crystal & symmetry & system & method & DOS within ~0.4 eV of E$_F$ [states/eV per atom] \\
\hline
In$_6$AsSb$_5$ & No. 2 & $\mathrm{Si_{Sb}}$ (site 3 of 3), 1 in every 10 substituted & vdW-DF2 & 0.588 \\
Ba$_2$Ag$_4$SbAs$_3$ & No. 21 & $\mathrm{Sn_{As}}$ (5-fold site), 1 in every 9 substituted & N12 & 0.347 \\